Simulation summary

Within r2SCAN+rVV10 with HSE06 band edges, Cmcm SnSe(010) on P63/mmc SrIn2P2(0001) is found to have a valence offset (film less substrate) of -0.352 eV and a conduction offset (film less substrate) of -0.865 eV.

Within r2SCAN+rVV10, cubic BN(100) covered by cubic AgCl(100) is found to have a work of separation of 0.688 J/m², a shortest distance across of 1.94 Å and an interface dipole of -0.263 eV.

wurtzite-derived Zn2PN3 was studied in r2SCAN+rVV10, where its bulk modulus equals 200 GPa.

chalcopyrite AgGaTe2(101) covered by delafossite PtCoO2(01-12) was studied in r2SCAN+rVV10, where its shortest distance across equals 1.97 Å and its interface dipole equals 0.265 eV.